DFT results

Formula, Space group, System, Theory, Remark, Result, experiment
C₄H₄GaI₃N₂, P1̄, +0.8% equibiaxial strain in (001), HSE06+D3(BJ), -, theoretical E_g^dir 3.359 eV, -
Pb₂LiCuS₂F₂, P4̄m2, -, SevenNet-0 (machine-learned potential), -, volume per atom 17.3 Å³ per atom, -
Pd₃Al₅, Pmmm, -, MS-PBEl, -, theoretical E_g 0.00 eV, -
BaTa4C6, P4/mmm, -1% uniaxial strain along [110], LDA, -, density of electronic states g(E) within roughly 0.4 eV on either side of the Fermi level 0.533 states/eV per atom, -
Cd₆Hg₂Se₅Te₃, P3m1, -, PBEsol+D3(BJ), doubtful: it includes the strain energy of another functional's geometry, heat of formation -0.27 eV per atom, -
NbMnIrAl, F4̄3m, -, r2SCAN+rVV10, -, density of electronic states g(E) within roughly 0.2 eV on either side of the Fermi level 0.043 states/eV per atom, -
Ta₃Mo₄, I4mm, -, EAM (force field), -, Debye temperature Θ_D from the average sound velocity 347.2 K, -
cubic BaZrO3, Pm-3m, -2% biaxial strain in the (110) plane, r2SCAN, -, mass per unit volume 6.343 g/cm^3; mean nearest-neighbour (NN) spacing 2.245 angstrom; minimum distance from Zr to its nearest neighbors 2.061 angstrom; maximum distance from Zr to its first-shell neighbors 2.096 angstrom; ε_⊥ (normal to the (110) plane) 1.371 %, unstrained BaZrO3 (Pm-3m): density 6.26 g/cm³ (pycnometry)
Ag2NiCu2Al5, Cm, -, MACE-MPA-0 (machine-learned potential), -, softest optical mode frequency at q = 0 (negative if unstable) 70.56 cm-1, -
Mg6ZnGa2, P-62m, -, LDA, -, volume per atom 19.2 Å³ per atom, -
MoNbS₄, Pmma, -, r2SCAN, -, density of electronic states g(E) within roughly 0.4 eV on either side of the Fermi level 0.485 states/eV per atom, -
skippenite (Bi₂Se₂Te), -, "uniaxially strained by +3.6% along [0001], zero transverse strain", rev-vdW-DF2, doubtful: two programs disagree under rev-vdW-DF2, directionally averaged hole effective mass (harmonic mean) 0.318 m₀, -